Computed values

We ran MACE-MPA-0 (machine-learned potential) on orthorhombic Ti5Pt3 (No. 65) and found that its V/N is 15.9 Å³/atom.
When Si substituting for Al (site 1 of 3) in AgAl5 (P-3m1) (1 in 20) is calculated with r2SCAN, the energy of substitution is 0.63 eV.